Q: What does LDA give for a D022 Al3Ti(100) slab (9.5 Å thick film)?
A: The density of states within about 0.2 eV of the Fermi level is 0.713 states/eV per atom.

Q: What does PW91 give for a WC-type NbN(11-20) slab [P-6m2] (4.4 Å thick film)?
A: The density of states within about 0.2 eV of the Fermi level is 0.844 states/eV per atom.